Formula & Symmetry & Case & Functional & Result & measured \\
\hline
Fr$_{3}$Bi$_{2}$Cl$_{9}$ & R3m, No. 160 & - & DD-r2SCANH with spin-orbit coupling & computed energy gap 4.63 eV & - \\
TcCuAl$_{2}$ & Fm-3m, No. 225 & - & r2SCAN & crystallographic density D$_{x}$ 6.72 g/cm3; ΔE vs. competing phases 124 meV per atom; cohesion energy 4.63 eV per atom; density of states at the Fermi level 0.52 per eV per atom & - \\
cubic Li3Bi & Fm-3m & - & HISS & computed HISS band gap 1.00 eV; computed E$_{g}$^dir − E$_{g}$ (HISS) 0.94 eV & band gap = 0.7 eV (thermal gap) \\
La$_{2}$Ru$_{3}$Ge$_{5}$ & Ibam, No. 72 & - & r2SCAN & crystallographic density D$_{x}$ 8.40 g/cm3; ΔE vs. competing phases 14 meV per atom; cohesion energy 5.30 eV per atom; density of states at the Fermi level 0.18 per eV per atom & - \\
KNa$_{2}$Sb & Fm-3m, No. 225 & compare: mixture & RPBE & volume calculated with the RPBE functional 31.34 Å³ per atom; energy of formation E$_{f}$ at the RPBE level -0.416 eV per atom & - \\
BaNiO₃ & Pm3̄m & - & r2SCAN+U & largest atomic magnetic moment 1.26 Bohr magnetons; J$_{s}$ 0.00 T; absolute value of the spin polarization at E$_{F}$ 100 %; ferromagnetic stabilization energy relative to the lowest competing magnetic order 211 meV per magnetic atom & - \\
SrNi$_{3}$O$_{6}$ & Cmcm, No. 63 & - & r2SCAN+rVV10 & computed energy gap 0.62 eV & - \\
ZrSe & P6$_{3}$/mmc, No. 194 & - & r2SCAN & bulk modulus K 125 GPa & - \\
Ni$_{2}$Ge & P-62m, No. 189 & - & r2SCAN & modulus of elasticity in shear 59 GPa; modulus of elasticity 159 GPa & - \\
Hf$_{4}$In$_{3}$ & P6/mmm, No. 191 & - & PBEsol & isochoric thermal pressure coefficient γ$_{V}$ at 300 K calculated with PBEsol 3.36 MPa/K & - \\
Cs$_{2}$TlLuI$_{6}$ & Fm-3m, No. 225 & - & HSEsol & heat of formation -1.43 eV per atom & - \\
PdTeBr & C2/m & - & r2SCAN+rVV10 & cell volume per atom 29.2 Å³ per atom & - \\
PbCuO$_{3}$ & Cc, No. 9 & - & r2SCAN & heat of formation -0.83 eV per atom & - \\
Sb$_{2}$O$_{3}$ & Imm2, No. 44 & - & PBE & magnetization M 0.00 μ_B/atom & - \\
Ba$_{2}$LaBiO$_{6}$ & R-3, No. 148 & - & r2SCAN & heat of formation -2.60 eV per atom & - \\
Heusler YPd$_{2}$In & - & - & PBE & computed energy gap 0.00 eV & - \\